Simulation summary

compound  space group  theory  result
YNiZn  Pnma, #62  r²SCAN  elastic constant (C44) 55.9 GPa; elastic constant (C55) 28.9 GPa; elastic constant (C66) 32.0 GPa
ScRu<sub>2</sub>Ge<sub>2</sub>  I4/mmm, #139  r²SCAN  volume 17 Å³/atom
Ni3Cu4Ge2  P-62m  r²SCAN  electrons per atom (filled shells, Ni 3d) 8.9; band centre from the Fermi level (filled shells, Ni 3d) -1.94 eV; electrons per atom (filled shells, Cu 3d) 9.8; band centre from the Fermi level (filled shells, Cu 3d) -3.31 eV; electrons per atom (filled shells, Ge 4s) 1.4; band centre from the Fermi level (filled shells, Ge 4s) -9.93 eV
LaBiS3  P21/c  r2SCAN+rVV10  mean Bader charge (La) 1.94 e; mean Bader charge (Bi) 1.36 e; mean Bader charge (S) -1.10 e